Simulation summary

| Formula | Method | Result |
|---|---|---|
| Cu Σ17(530) GB with C interstitials at both site 2 and site 3 | PET-MAD (a learned potential) | mean segregation energy ΔE_seg per point defect -0.519 eV; grain boundary energy (GBE) 0.46 J m-2; excess volume per unit area 0.456 Å |
| Sb for Ge in the film (site 6, with 7 Ti, 1 Ge and 1 Si as neighbours) at a contact of amorphous Ti0.50(Si,Ge)0.50 on Si0.5Ge0.5, sample 4 | PET-MAD (a learned potential, unrelaxed) | bulk-to-site segregation energy -0.754 eV |
| In for Si in plane 2 (site 1, with 4 Si as neighbours) at a contact of amorphous Ti0.50Si0.50 on Si, sample 17 | PET-MAD (a learned potential, unrelaxed) | bulk-to-site segregation energy -0.111 eV |
| H jump along the O-Si⁴⁺-O unit at site 30, with Si-O-Si bond angles of 153° and 157°, in model B of the SiO2/Si(001) interface | PET-MAD (a learned potential) | reaction energy ΔE for the diffusion step -0.190 eV; activation energy for migration 1.24 eV |
| O→O hop of Tl across Si⁴⁺ at the (001) Si/SiO2 interface (model A, site 10, θ(Si–O–Si) = 134°, 118°) | PET-MAD (a learned potential) | reaction energy ΔE for the diffusion step 3.44 eV; activation energy for migration 3.47 eV |
| oxygen chemisorbed on a one-atom-thick aluminum overlayer on the (0001) face of titanium at -4.5 percent strain | HSE06 (our DFT code) | adsorption energy of atomic oxygen at 1/4 monolayer coverage -4.45 eV; differential O chemisorption energy (1/4 → 1/2 ML) -4.68 eV; oxygen adsorption energy for the coverage step from 1/2 to 1 ML -5.26 eV; adsorption-induced work-function shift ΔΦ at θ = 1/4 ML -0.07 eV |
| oxygen on Ti(0001) | RPA (VASP) | adsorption energy of atomic oxygen at 1/4 monolayer coverage -5.96 eV |
| S migration path Sn(on Si1+)-Te(on O)-Sn(on Si4+) (SiO2/Si(111) interface, model C, across #30, Si-O-Si 144 deg) | PET-MAD (a learned potential) | reaction energy ΔE for the diffusion step -0.0162 eV; activation energy for migration 0.281 eV |
| S-decorated Ru (11-24) grain boundary (interstitial site 1 + loose and tight substitutional sites) | PET-MAD (a learned potential) | mean segregation energy ΔE_seg per point defect -1.13 eV; grain boundary energy (GBE) 0.0218 J m-2; excess volume per unit area 1.75 Å |
| oxygen adlayer on a Ru(0001) slab strained by -1.3% | PET-MAD (a learned potential) | adsorption energy of atomic oxygen at 1/4 monolayer coverage -3.53 eV; differential O chemisorption energy (1/4 → 1/2 ML) -3.35 eV; oxygen adsorption energy for the coverage step from 1/2 to 1 ML -2.29 eV; ω⊥ of adsorbed O at θ = 1/4 ML 519 cm-1 |
| Σ17(530) boundary in tungsten whose interstice 1 is occupied by boron | PET-MAD (a learned potential) | mean segregation energy ΔE_seg per point defect -3.40 eV; grain boundary energy (GBE) 0.6 J m-2; excess volume per unit area 0.412 Å |
| Ge migration along the Si⁴⁺-O-Si⁴⁺ bridge in amorphous SiO2 (model G, bridge 29, Si-O-Si angle 133°) under +4.0% strain | PET-MAD (a learned potential) | reaction energy ΔE for the diffusion step 0.112 eV; activation energy for migration 0.823 eV |
| Σ3(112) boundary in tungsten, modeled in a 2-fold cell, with Cl occupying interstitial void 1 and S substituting for W at the roomy site | PET-MAD (a learned potential) | mean segregation energy ΔE_seg per point defect -1.53 eV; excess volume per unit area 1.28 Å |
| B_Si at film site 10 (coordinated by 6 Ti and 3 Si) of the a-Ti0.33(Si,Ge)0.67/Si0.5Ge0.5 contact (sample 2) | PET-MAD (a learned potential, unrelaxed) | bulk-to-site segregation energy -0.693 eV |
| P for Si in plane 4 (site 1, with 4 Si as neighbours) at a contact of amorphous Ti0.50Si0.50 on Si, sample 3 | a tunnelling model on HSE06 + SOC | log₁₀[ρc/(Ω cm²)] -9.51 |
| bismuth diffusing across site 5 along the 132° Si³⁺-O-Si⁴⁺ bridge at the SiO2/Si(110) interface (model C) | r2SCAN (CP2K, relaxed, test path: True) | reaction energy ΔE for the diffusion step 0.0627 eV; activation energy for migration 0.642 eV |
| a-Ti0.33Si0.67/Si interface model 3 with As_Si in plane 2 (site 1, 4 Si in the first shell) | PET-MAD (a learned potential, unrelaxed) | bulk-to-site segregation energy -0.142 eV |
| N hopping along Ge(for Si⁰)-Ge(for Si³⁺)-S(for O) at a rough Si(001)/SiO2 interface (entry 19: Si-Si 2.35 Å, Si-O-Si 140°) | HSE06 | E_form vs. the atom in crystalline Si -0.22 eV; activation energy for migration 2.12 eV |
| oxygen on -0.5%-strained Al_ML/Pt/Ru(0001) | HSE06 (VASP) | adsorption energy of atomic oxygen at 1/4 monolayer coverage -4.58 eV; differential O chemisorption energy (1/4 → 1/2 ML) -4.73 eV; oxygen adsorption energy for the coverage step from 1/2 to 1 ML -5.05 eV; adsorption-induced work-function shift ΔΦ at θ = 1/4 ML 0.24 eV |
| Li diffusion in amorphous SiO2 via the O–Si⁴⁺–N_O pathway (model E, site 20, ∠Si–O–Si = 120°, 127°) | PET-MAD (a learned potential) | reaction energy ΔE for the diffusion step -0.596 eV; activation energy for migration 0.164 eV |
| oxygen adlayer on an Ag(111) slab strained by +2% | HSE06 (VASP, free layers: 2, k points: 12, layers: 4) | adsorption energy of atomic oxygen at 1/4 monolayer coverage 0.0559 eV; adsorption-induced work-function shift ΔΦ at θ = 1/4 ML 1.36 eV |
| selenium hopping along O-Si⁴⁺-O at the -8.0%-strained Si(001)/SiO2 interface (model A, around site 16, Si-O-Si bond angles of 140° and 162°) | PET-MAD (a learned potential) | E_form vs. the atom in crystalline Si 2.90 eV; activation energy for migration 0.559 eV |
| Si0.5Ge0.5 contacted by an amorphous Ti0.50(Si,Ge)0.50 film containing gallium on germanium site 11 (adjacent to 5 Ti, 2 Ge and 1 Si, sample 11) | HSE06 + SOC | bulk-to-site segregation energy -0.708 eV; ΔSBH for electrons 0.0193 eV |
| reaction in which GeH(CH3) inserts into the bond between H3C and SiH3 | MP2 (PySCF) | insertion activation energy ΔE‡ 66.72 kJ mol⁻¹; energy of reaction -154.02 kJ mol⁻¹; singlet-to-triplet excitation energy of the inserting species 113.83 kJ mol⁻¹ |
| (21-30) grain boundary in Ru with O at interstitial sites 1 and 2 | LDA (SIESTA, on a learned potential's structure, single-ζ) | specific resistance 0.6888 fΩ m² |
| oxygen adlayer on a Fe(110) slab strained by -3.5% | r2SCAN (VASP, free layers: 2, layers: 4) | adsorption energy of atomic oxygen at 1/4 monolayer coverage -3.62 eV; differential O chemisorption energy (1/4 → 1/2 ML) -1.96 eV; oxygen adsorption energy for the coverage step from 1/2 to 1 ML -1.18 eV; ω⊥ of adsorbed O at θ = 1/4 ML 476 cm-1 |
| Si(110)/SiO2 interface model A at -1.2% strain with N migrating along NH-Si(IV)-NH around site 19 (NH substituted for both O atoms, Si-O-Si angles 139° and 147°) | HSE06 | reaction energy ΔE for the diffusion step -0.196 eV; activation energy for migration 2.48 eV |
| substitutional C on Si site 3 (1 Pt and 3 Si neighbors) in layer 1 of the a-Pt0.50Si0.50/Si interface (sample 1) | r2SCAN (VASP, relaxed) | bulk-to-site segregation energy 0.395 eV; ΔSBH for electrons 0.0518 eV; dopant-induced volume change -14.0 Å³ |
| oxygen chemisorbed on a one-atom-thick technetium overlayer on the (111) face of palladium at +2 percent strain | the mean of r2SCAN and BEEF-vdW | adsorption energy of atomic oxygen at 1/4 monolayer coverage -4.10 eV; differential O chemisorption energy (1/4 → 1/2 ML) -3.56 eV; oxygen adsorption energy for the coverage step from 1/2 to 1 ML -3.08 eV; adsorption-induced work-function shift ΔΦ at θ = 1/4 ML -0.06 eV; ω⊥ of adsorbed O at θ = 1/4 ML 429 cm-1; energy of surface–subsurface layer interchange in the presence of chemisorbed O 0.71 eV/atom |
| N hopping along Ge(for Si⁰)-Ge(for Si¹⁺)-SiH2(for O) at a Si(111)/SiO2 interface, model A (entry 19: Si-Si 2.30 Å, Si-O-Si 135°) | HSE06 | E_form vs. the atom in crystalline Si -0.397 eV; activation energy for migration 1.99 eV |
| oxygen on Rh(111) at +1.5% strain | the mean of r2SCAN and BEEF-vdW | adsorption energy of atomic oxygen at 1/4 monolayer coverage -1.98 eV; differential O chemisorption energy (1/4 → 1/2 ML) -1.63 eV; oxygen adsorption energy for the coverage step from 1/2 to 1 ML -0.907 eV; adsorption-induced work-function shift ΔΦ at θ = 1/4 ML 0.52 eV; ω⊥ of adsorbed O at θ = 1/4 ML 447 cm-1; energy of surface–subsurface layer interchange in the presence of chemisorbed O 0.00 eV/atom |
| Pd hopping along Ge(for Si⁰)-Si³⁺-CH2(for O) at a Si(111)/SiO2 interface, model A (entry 45: Si-Si 2.36 Å, Si-O-Si 141°) | HSE06 | reaction energy ΔE for the diffusion step 0.973 eV; activation energy for migration 1.03 eV |